Calculated properties

amorphous SiO2 surface with an OH density of 4.1 nm⁻², reaction O-H* + MoO2Cl2 → O-MoO2Cl* + HCl at a full inhibitor layer of HCOOH (bound by HCOOH + OH* → CHO2* + H2O; 4.1 per nm²), less one molecule per cell,, slab cell with a surface area of 1.45 nm²
functional: rev-vdW-DF2//r2SCAN+rVV10
remark: not checked against measurements; one patch of a glass that a learned potential made; the slab has a lower form
TS energy relative to separated reactants: 0.44 eV
activation barrier from the adsorbed state: 1.29 eV
reaction energy with the products still adsorbed, referenced to the separated reactants: -0.03 eV
reaction energy from the separated reactants to the separated products: 0.36 eV